Simulation summary

Calculations on the reaction CH2* → CH* + H* (decomposition of an adsorbed fragment; the group's H moves to a surface Si atom that is two bonds from its site) bridging the two atoms of one dimer (Si and Si) on otherwise bare Si0.5Ge0.5(001)-2×1 surface, biaxially strained by −2.0% to match the in-plane lattice of Si (surface cell area 2.36 nm²) with transition-state theory on r²SCAN+rVV10 (remark: this method missed its lab check on barriers; one random arrangement of the alloy) yield a log₁₀ of the first-order rate constant for barrier crossing at 400 °C, in s⁻¹ of -1.2, a log₁₀ of the first-order rate constant for barrier crossing at 600 °C, in s⁻¹ of 2.1, a log₁₀ of the first-order rate constant for barrier crossing at 800 °C, in s⁻¹ of 4.2 and a log₁₀ of the first-order rate constant for barrier crossing at 1000 °C, in s⁻¹ of 5.7.
Calculations on Rh at an interstitial site in baddeleyite-type hafnium oxide (charge 0, spin 1/2, about C1 symmetry, nucleus: O with 3 Hf at 2.07 to 2.15 Å and 1 Rh at 2.30 Å, 2.3 Å from the atom with the most spin) with DD-PBE0 on HSE06 geometries (remark: this charge is never the stable one) yield an isotropic hyperfine interaction with the oxygen-17 nucleus of -43.1 MHz, a ¹⁷O anisotropic HFCC A_aniso (A∥ = A_iso + 2A_aniso) of -11.4 MHz, an eQV_zz/h at the ¹⁷O nucleus of -1.69 MHz and a spin-up minus spin-down electron count in the atom's Voronoi cell of 0.070 electrons.